Q: What does HSE06 give for BaCaPF in P4/nmm (remark: without LO-TO splitting)?
A: The maximum zone-center phonon frequency (no LO-TO splitting) is 310 cm⁻¹.

Task: estimate the PET-MAD-S 1.6 (machine-learned potential) result for WVSiN in Pmm2 (remark: without LO-TO splitting).
Answer: maximum zone-center phonon frequency (no LO-TO splitting) 623 cm⁻¹